{"compound": "BeGeN2", "space_group": "I-42d", "system": "(110) surface, 7.4 Å film", "method": "HSE", "ionization potential (IP) [eV]": 6.63}
{"compound": "orthorhombic silicon diphosphide", "space_group": "Pnma, No. 62", "system": "two-dimensional crystal, layer number N = 1", "method": "EV93", "ionization potential (IP) [eV]": 5.44}